Calculated properties

InGaSeTe in Pm by PBE+D3(BJ) => energy of formation -0.37 eV/atom
Cs3RbBr2I2 in I4mm by PBEsol => energy of formation -1.77 eV/atom
HfZr2TiN4 in Pmm2 by PET-MAD-S 1.6 (machine-learned potential) => energy of formation -1.94 eV/atom
MoSeTe in R3m by LDA (remark: doubtful: it includes the strain energy of another functional's geometry) => energy of formation -0.41 eV/atom